Q: What does HSE06 give for CsMgAuSe$_{2}$ [Cmme, #67]?
A: The calculated energy gap is 3.1 eV.